crystal & system & theory & remark & log10 θ$_{mol}$,eq (fractional, non-reactive) at 250 °C \\
\hline
clean Mo(110) & phenylphosphonic acid adsorbed, A = 1.12 nm², P = 10 Pa & transition-state theory on optB88-vdW//r²SCAN+rVV10 & not checked against measurements & 0.0 \\
clean Ru(0001) & H2 adsorbed on a full inhibitor layer of HCOOH (bound by HCOOH → CHO2* + ½ H2; 7.6 per nm²), A = 1.57 nm², P = 10 Pa & transition-state theory on optB88-vdW//r²SCAN+rVV10 & r2SCAN+rVV10 missed its lab check on layers' densities and losses & -9.4 \\